DFT results

* Cd₃Hg₂Te₆Zn (space group #6), neutral point defect Teᵢ, 24-atom simulation cell, with respect to the elemental phases: r²SCAN (remark: doubtful: the cell, or its vacuum, may be too small for this result) formation enthalpy 1.50 eV